Calculated properties

When H2InI5 in P1 is calculated with DFT (LDA), the effective mass of electrons is 1.03 m_e.

We ran DFT-PBEsol on AsSbSnSr2 in #11 (remark: doubtful: the gap is so narrow that the bands may be inverted) and found that its effective mass of electrons is 0.18 m_e.

We ran DFT-r2SCAN on BaCaSe4Sr2 in #10 (remark: doubtful) and found that its effective mass of electrons is 0.41 m_e.

We ran DFT-PBEsol on CdCs2F6Zn in #225 and found that its effective mass of electrons is 0.40 m_e.

When LiNa2CuO2 in I4/mmm is calculated with TASK, the effective mass of electrons is 2.74 m_e.

When Cd3Zn2SeTe4 in I-4m2 is calculated with DFT-r2SCAN, the effective mass of electrons is 0.10 m_e.

We ran r²SCAN+rVV10 on Al8As3P4Sb in #156 and found that its effective mass of electrons is 0.39 m_e.

We ran DFT-r2SCAN on SSe3Te2Y4 in #5 and found that its effective mass of electrons is 0.41 m_e.

We ran DFT-r2SCAN on SnLa2TiO6 in P21/c and found that its effective mass of electrons is 0.73 m_e.

When Br2HfS2 in #2 is calculated with HLE17, the effective mass of electrons is 3.03 m_e.

When F6Pb2Sr in #71 is calculated with DFT-PBEsol, the effective mass of electrons is 0.76 m_e.

When CGa2S in #122 is calculated with DFT-r2SCAN, the effective mass of electrons is 0.35 m_e.

When Ga3I3SeTe2Zn3 in #157 is calculated with rVV10, the effective mass of electrons is 0.09 m_e.

When HgMgS3Zn in #44 is calculated with DFT (LDA), the effective mass of electrons is 0.14 m_e.

We ran PBEsol+U on AgCs5O2Te in #123 and found that its effective mass of electrons is 0.48 m_e.

We ran DFT-r2SCAN on Al3Ga5S14Sr2 in #1 and found that its effective mass of electrons is 0.41 m_e.

When Sn2Cd3SSe4 in Imm2 is calculated with optB86b-vdW, the effective mass of electrons is 0.34 m_e.

When C4KNaPt2Rb2 in #8 is calculated with DFT-r2SCAN, the effective mass of electrons is 0.26 m_e.

When AlCLuO in #186 is calculated with DFT-PBEsol, the effective mass of electrons is 0.43 m_e.

We ran DFT-PBEsol on GaKS3SeSi in #1 and found that its effective mass of electrons is 0.48 m_e.

When CsLiGeF6 in P312 is calculated with HISS, the effective mass of electrons is 0.59 m_e.

We ran DFT (LDA) on Br6CsIn2Y in #146 (remark: doubtful: it relaxed to a cell whose proportions differ from the given one's by over 8%) and found that its effective mass of electrons is 0.90 m_e.

When rock-salt CsF (+1.6% [001] uniaxial strain) is calculated with rSCAN, the effective mass of electrons is 0.42 m_e.

We ran TASK on Cd4MgTe5 in #119 and found that its effective mass of electrons is 0.16 m_e.